Task: estimate the r2SCAN result for the neutral H interstitial (Hᵢ) in Ba₂F₂BrI (P4mm) (supercell of 24 atoms) (remark: doubtful: two programs disagree under PBEsol).
Answer: largest spin moment on one atom 0.670 μB

Task: estimate the BLYP result for Mg₂Hg₂ZnS₅ (magnesium mercury zinc sulfide) (Cm).
Answer: calculated widest gap near the Fermi level 1.063 eV and calculated gap between filled and empty levels 1.063 eV

Task: estimate the PBEsol result for a neutral Al vacancy in Zr4GaAl (P4/mcc) (24-atom cell).
Answer: density of states within about 0.4 eV of the Fermi level 1.087 states/eV per atom

Q: What does mTASK give for a (101̄0)-oriented surface of Ti-Cu compound TiCu₂ (P6/mmm) (film 10.9 angstroms in thickness)?
A: The work function is 4.4 eV.

Task: estimate the SCAN+rVV10 result for a Cd atom occupying a Ti lattice site (Cd_Ti) in C15 TiCo₂ (Fd3̄m) (substitution level 1/8).
Answer: density of states within about 0.4 eV of the Fermi level 1.297 states/eV per atom

Task: estimate the HSE06 result for a neutral missing S atom (v_S) (site 1 of 3) in CdZn₅S₃Se₃ (R3) (supercell of 24 atoms).
Answer: mean outward shift of the defect site's first shell of neighbours 0.051 Å and largest shift of a host atom 0.758 Å

Q: What does HSE06 give for a Mn atom occupying a Fe lattice site (Mn_Fe) in Fe-Co-Ga compound FeCo₃Ga₂ (P3̄m1) (dopant: Mn, 25%) (remark: doubtful: the cells may be in different spin or electronic states, so their differences needn't come from the stated change)?
A: The density of states within about 0.4 eV of the Fermi level is 0.352 states/eV per atom, the spin polarisation near the Fermi level is -35.16 %, the net spin moment of the cell is 32.04 μB and the largest spin moment on one atom is 3.948 μB.

Q: What does HSE06 give for a neutral native Ni interstitial (Niᵢ) in Mg-Ni-Ga compound MgNi₆Ga₈ (R3̄) (30 atoms per supercell, pure elements as reference) (remark: doubtful: it includes the strain energy of another functional's geometry)?
A: The formation energy is -0.3 eV.